Computed values

We ran DFT (LDA) on the (110) surface of FeSi (Pm-3m) (9.7 Å film) and found that its DOS within ~0.2 eV of EF is 0.579 states/eV per atom. When the (100) surface of CaNi2In2 (I4/mmm) (8.6 Å film) is calculated with DFT-HSE06, the DOS within ~0.2 eV of EF is 0.465 states/eV per atom. When the (100) surface of Ca2MgPd2 (Immm) (10.8 Å film) is calculated with r²SCAN+rVV10, the DOS within ~0.2 eV of EF is 0.464 states/eV per atom. We ran optPBE-vdW on Nb3V5 (Cmmm) and found that its DOS within ~0.2 eV of EF is 1.404 states/eV per atom. We ran DFT-PBEsol on CaIr2Zn4 (I4/mmm) and found that its DOS within ~0.2 eV of EF is 0.526 states/eV per atom, its modulus of rigidity (Hill average) is 54.10 GPa, its Young's modulus (Voigt–Reuss–Hill average) is 144.3 GPa, its stiffness matrix element C11 is 196.4 GPa, its stiffness matrix element C12 is 137.5 GPa and its stiffness matrix element C13 is 92.21 GPa. We ran DFT (LDA) on the (10-10) surface of CaCu2Si (P63/mmc) (10.5 Å film) (remark: doubtful) and found that its DOS within ~0.2 eV of EF is 0.462 states/eV per atom. When the (100) surface of Pt6Ni5Al (C2/m) (6.5 Å film) is calculated with BEEF-vdW, the DOS within ~0.2 eV of EF is 1.271 states/eV per atom, the spin polarisation in the vicinity of the Fermi level is -60.27 % and the max. atomic spin moment ms is 0.799 μ_B. We ran DFT-r2SCAN on the (001) surface of FePt2 (I41/amd) (5.7 Å film) and found that its DOS within ~0.2 eV of EF is 0.850 states/eV per atom and its max. atomic spin moment ms is 3.579 μ_B. When the (100) surface of Pd4Au4Ag (I4/mmm) (4.2 Å film) is calculated with DFT-HSE06 (remark: doubtful), the DOS within ~0.2 eV of EF is 0.406 states/eV per atom. We ran SOGGA on the (10-10) surface of Y3NiGa3Sn2 (P-62m) (6.2 Å film) and found that its DOS within ~0.2 eV of EF is 0.580 states/eV per atom. When the (100) surface of ZrIn2Al (I4/mmm) (6.2 Å film) is calculated with r²SCAN+D3(BJ), the DOS within ~0.2 eV of EF is 0.625 states/eV per atom. When the (101) surface of Ti3Cu2Ga (P4/mmm) (10.8 Å film) is calculated with DFT (LDA), the DOS within ~0.2 eV of EF is 1.331 states/eV per atom. We ran DFT-r2SCAN on the (110) surface of TaNb2Mn3 (P4/mmm) (8.6 Å film) and found that its DOS within ~0.2 eV of EF is 0.563 states/eV per atom, its spin polarisation in the vicinity of the Fermi level is -29.90 % and its max. atomic spin moment ms is 3.168 μ_B. We ran r²SCAN+SOC on the (11-20) surface of TaWC2 (P-6m2) (5.9 Å film) and found that its DOS within ~0.2 eV of EF is 0.570 states/eV per atom. When a (11-20) thin film of BaAuGa2 (about 9 Å thick (on the ordered crystal's own axes), with Cd for the outermost Ga) is calculated with DFT (LDA), the DOS within ~0.2 eV of EF is 0.618 states/eV per atom. When the (101) surface of CoCuSn4 (P4/mmm) (14.4 Å film) is calculated with DFT-r2SCAN, the DOS within ~0.2 eV of EF is 0.446 states/eV per atom. When SnSi3C2Ge2 (P3m1) is calculated with DFT-r2SCAN, the DOS within ~0.2 eV of EF is 0.095 states/eV per atom. We ran optB88-vdW on the (11-20) surface of Ti2PtAgAl2 (P-6m2) (8.8 Å film) and found that its DOS within ~0.2 eV of EF is 0.972 states/eV per atom. When Sc2AgGa (P4/mmm) is calculated with r²SCAN+SOC, the DOS within ~0.2 eV of EF is 0.606 states/eV per atom and the mean carrier speed at the Fermi energy is 3.903 10⁵ m/s. We ran DFT-HSE06 on the (001) surface of LaYGe3 (Cmcm) (6.0 Å film) (remark: doubtful) and found that its DOS within ~0.2 eV of EF is 0.469 states/eV per atom. When the (10-11) surface of InAu3Sn3 (R-3) (13.1 Å film) is calculated with SCAN+rVV10, the DOS within ~0.2 eV of EF is 0.409 states/eV per atom. We ran WC on the (101) surface of Ta4PtNi (P4/mcc) (5.9 Å film) and found that its DOS within ~0.2 eV of EF is 1.096 states/eV per atom. We ran r²SCAN+D3(BJ)-ATM on the (10-10) surface of MgCu2 (P63/mmc) (4.3 Å film) (remark: doubtful) and found that its DOS within ~0.2 eV of EF is 0.375 states/eV per atom. We ran DFT-r2SCAN on the (010) surface of ScZrGa4 (Imm2) (13.1 Å film) and found that its DOS within ~0.2 eV of EF is 0.505 states/eV per atom.